the study of adsorption in HSE06 (starting from r2SCAN's structures) run on ScNiAs (F-43m), (110) surface finished: E_ads(H) from HSE06 = -1.23 eV